DFT results

Formula; Space group; System; Functional; Remark; Result
hexagonal La2O3; P-3m1; interstitial H next to interstitial H, charge -1, spin 1/2, about C2 symmetry, nucleus: O with 4 La at 2.35 to 2.47 Å and 1 H at 2.46 Å, 2.46 Å from the atom with the most spin, mean of 2 alike; r²SCAN on HSE06 geometries; this charge is never the stable one; "nuclear quadrupole coupling constant of ¹⁷O 0.41 MHz; net unpaired spin inside the atomic Voronoi polyhedron 0.059 electrons"
interstitial Cu in low-density vitreous SiO2; -; charge state 0, ground-state site in each structural model, averaged over models; r²SCAN; "not checked against measurements; the glass is a bond-switching model"; "E_sol (ref. bulk Cu) 3.54 eV; formation energy with μ_Cu set to the energy of an isolated Cu atom -0.35 eV"